Calculated properties

Task: estimate the DFT-HSE06 result for the N-on-O substitutional center near the interface of SiO2 with the polar basal planes of 4H-SiC (0.9 Å inside the amorphous SiO2 layer from interface 1, which it forms with the Si face ((0001)) of 4H-SiC, at a site with 2 bonds to Si) (remark: one site in one model; this method missed its lab check).
Answer: vertical (0 → -1) level relative to the valence band maximum of 4H-SiC 1.89 eV, E_relax after vertical transition (0 → -1) 0.79 eV, vertical (-1 → 0) level relative to the valence band maximum of 4H-SiC 0.39 eV, E_relax after vertical transition (-1 → 0) 0.72 eV and mass-weighted distortion ΔQ (0/-1) 1.5 amu^½ Å